Simulation summary

a-AlF₃, reaction AlH2* + F* + SiH4(g) → AlH3* + SiH3F(g) at a top Al atom (originally bonded to 5 F), surface area of 1.39 nm² per cell
functional: r2SCAN+rVV10
remark: not checked against measurements; a state may be metastable; one site of one small amorphous model
reaction energy of the ligand's uptake: 1.20 eV

Cl-covered monoclinic HfO₂(1̄11), 9.2 Cl atoms/nm², reaction Hf(CH3)2* + Cl* + CH4(g) → Hf(CH3)3* + HCl(g) at a top Hf atom (originally bonded to 4 O and 3 Cl), surface area of 1.31 nm² per cell
functional: ωB97M-V//r2SCAN+rVV10
remark: not checked against measurements; includes the strain of a crowded layer; may include a rearrangement of the surface
reaction energy of the ligand's uptake: 2.35 eV

fluorinated α-Al₂O₃(0001) with 10.2 F/nm², reaction Al* + F* + Hacac(g) → Al(acac)* + HF(g) at a top Al atom (originally bonded to 3 F and 3 O), 1.37 nm² cell of a rebuilt version of the surface
functional: RPBE//r2SCAN+rVV10
remark: not checked against measurements; the starting site has a lower form; the surface has many rebuilt forms, and lower ones may exist
reaction energy of the ligand's uptake: -0.59 eV

fluorinated wurtzite ZnO (101̄0) surface with an F coverage of 11.9 nm⁻², reaction Zn* + F* + SiBr4(g) → ZnBr* + SiFBr3(g) at a top Zn atom (originally bonded to 4 F and 1 O), surface area of 1.34 nm² per cell
functional: rev-vdW-DF2//r2SCAN+rVV10
remark: not checked against measurements; the surface is metastable, as it has a lower form
reaction energy of the ligand's uptake: -1.20 eV

β-ZrF4(100), reaction Zr(CH3)2* + F* + Al(CH3)3(g) → Zr(CH3)3* + AlF(CH3)2(g) at a top Zr atom (originally bonded to 6 F), 1.54 nm² cell
functional: r2SCAN+rVV10
remark: not checked against measurements
reaction energy of the ligand's uptake: 0.96 eV